{"compound": "In-Ga-Zn oxide (amorphous, 1:2:1 metal atomic ratio)", "system": "O atom (bonded to 1 In and 3 Ga at 1.93 to 2.26 Å), defect-free, melt-quenched sample 6", "method": "HSE06 on r2SCAN geometries", "remark": "such values missed their lab check; a learned potential made the glass", "C_Q (e²qQ/h) of ¹⁷O [MHz]": 2.23}
{"compound": "In-Ga-Zn oxide (amorphous, 1:4:1 metal atomic ratio)", "system": "O atom (bonded to 3 Ga at 1.84 to 2.13 Å), defect-free, melt-quenched sample 8", "method": "r²SCAN", "remark": "such values missed their lab check; a learned potential made the glass", "C_Q (e²qQ/h) of ¹⁷O [MHz]": 6.03, "quadrupolar asymmetry": 0.38}
{"compound": "amorphous In-Ga oxide (In:Ga = 1:1)", "system": "O atom (bonded to 2 In and 1 Ga; 2.52 Å from the defect) at an O vacancy holding one H (charge -1; as H on metal; the missing O was bonded to 1 In and 2 Ga; nearest metals Ga at 1.6 Å, Ga at 1.6 Å, In at 2.3 Å, In at 3.4 Å and Ga at 3.6 Å)", "method": "r²SCAN", "remark": "such values missed their lab check; a learned potential made the glass; metals trap two of the electrons, and in HSE06 such forms are almost never as stable as charge +1", "C_Q (e²qQ/h) of ¹⁷O [MHz]": 5.57, "quadrupolar asymmetry": 0.30}
{"compound": "amorphous In-Ga-Zn oxide (In:Ga:Zn = 5:1:6)", "system": "O atom (bonded to 3 In and 1 Zn; 2.93 Å from the defect) at an O vacancy holding two H (charge 0; as one H on metal and a hydroxyl; the missing O was bonded to 2 In and 1 Ga; nearest metals Ga at 1.9 Å, In at 2.3 Å, In at 2.5 Å, Zn at 3.2 Å and Zn at 3.8 Å)", "method": "LAK on r2SCAN geometries", "remark": "such values missed their lab check; a learned potential made the glass; it may ionize in a larger cell", "C_Q (e²qQ/h) of ¹⁷O [MHz]": 3.58}
{"compound": "amorphous In-Ga mixed oxide with a molar In-to-Ga ratio of 1:2", "system": "O atom (bonded to 4 In; 3.05 Å from the defect) at an O vacancy (charge +2; the missing O was bonded to 1 In and 3 Ga; nearest metals Ga at 1.8 Å, Ga at 2.3 Å, In at 2.8 Å, Ga at 3.2 Å and Ga at 3.5 Å)", "method": "HSE06 on r2SCAN geometries", "remark": "such values missed their lab check; a learned potential made the glass", "C_Q (e²qQ/h) of ¹⁷O [MHz]": 4.44}
{"compound": "amorphous In-Zn mixed oxide with a molar In-to-Zn ratio of 1:2", "system": "O atom (bonded to 4 Zn; 3.21 Å from the defect) at interstitial H (charge +1; as a hydroxyl; nearest metals Zn at 2.3 Å, Zn at 2.5 Å, Zn at 2.5 Å, In at 2.6 Å and Zn at 2.7 Å)", "method": "LAK on r2SCAN geometries", "remark": "such values missed their lab check; a learned potential made the glass", "C_Q (e²qQ/h) of ¹⁷O [MHz]": 1.99}
{"compound": "amorphous-phase In2O3", "system": "O atom (bonded to 4 In at 2.07 to 2.28 Å) (the lower in coupling of 2 such), defect-free, melt-quenched sample 6", "method": "HSE06 on r2SCAN geometries", "remark": "such values missed their lab check; a learned potential made the glass", "C_Q (e²qQ/h) of ¹⁷O [MHz]": -2.34}
{"compound": "amorphous In-Zn mixed oxide with a molar In-to-Zn ratio of 1:1", "system": "O atom (bonded to 3 In and 1 Zn; 3.80 Å from the defect) at interstitial H (charge -1; as H on metal; nearest metals In at 1.8 Å, Zn at 2.6 Å, In at 3.1 Å, Zn at 3.1 Å and Zn at 3.1 Å)", "method": "LAK on r2SCAN geometries", "remark": "such values missed their lab check; a learned potential made the glass; usually not the lowest form at this charge; the sign means little, as η is near 1", "C_Q (e²qQ/h) of ¹⁷O [MHz]": -1.31}
{"compound": "amorphous InGaZnO4 generated with a cooling rate of 3 K/ps", "system": "O atom (bonded to 1 In and 2 Ga; to 2 In and 2 Ga without the defect; 3.39 Å from the defect) at interstitial H (charge -1; as a hydroxyl; nearest metals Ga at 2.4 Å, Zn at 2.4 Å, In at 2.5 Å, In at 2.8 Å and Ga at 3.3 Å)", "method": "HSE06 on r2SCAN geometries", "remark": "such values missed their lab check; a learned potential made the glass; it may ionize in a larger cell; metals trap two of the electrons, and in HSE06 such forms are almost never as stable as charge +1; includes a lasting rearrangement of the glass", "C_Q (e²qQ/h) of ¹⁷O [MHz]": 5.41}
{"compound": "In-Ga-Zn oxide (amorphous, 4:2:3 metal atomic ratio)", "system": "O atom (bonded to 2 In and 2 Ga; 3.20 Å from the defect) at an O vacancy with one H 3.4 Å away (charge -1; as H on metal; the missing O was bonded to 1 In, 1 Ga and 2 Zn; the metals nearest to the vacant site are In at 1.4 Å, In at 2.1 Å, In at 2.1 Å, Zn at 3.0 Å and Ga at 3.4 Å)", "method": "HSE06 on r2SCAN geometries", "remark": "such values missed their lab check; a learned potential made the glass; metals trap two of the electrons, and in HSE06 such forms are almost never as stable as charge +1", "C_Q (e²qQ/h) of ¹⁷O [MHz]": 2.37}
{"compound": "amorphous In-Ga-Zn oxide (In:Ga:Zn = 2:1:3)", "system": "O atom (bonded to 1 In and 3 Zn at 1.93 to 2.22 Å), defect-free, quenched sample 5", "method": "r²SCAN", "remark": "such values missed their lab check; a learned potential made the glass", "C_Q (e²qQ/h) of ¹⁷O [MHz]": -1.64, "quadrupolar asymmetry": 0.40}
{"compound": "amorphous-phase Ga2O3", "system": "O atom (of a hydroxyl; neighbours Ga at 1.91 Å (which has 3 O), Ga at 2.00 Å (5 O); H at 0.963 Å; 0.96 Å from the defect) at interstitial H (charge -1; as a hydroxyl; nearest metals Ga at 2.5 Å, Ga at 2.6 Å, Ga at 3.1 Å, Ga at 3.1 Å and Ga at 3.2 Å)", "method": "LAK on r2SCAN geometries", "remark": "such values missed their lab check; a learned potential made the glass; metals trap two of the electrons; includes a lasting rearrangement of the glass", "C_Q (e²qQ/h) of ¹⁷O [MHz]": -7.26, "quadrupolar asymmetry": 0.36}